Compound & Space group & Method & Optical dielectric constant (real part, 633 nm) & Imaginary part of the dielectric function at 633 nm \\
\hline
LaPt3P & P4mm & r2SCAN meta-GGA & -5.2 & 16 \\
ZrPtSi & Pnma & r2SCAN meta-GGA & 7.4 & 25 \\
BaCu₂Sn & P6₃/mmc & r2SCAN meta-GGA & -2.6 & 12 \\
LaPtZn3 & Cmcm & r2SCAN meta-GGA & -9.3 & 20 \\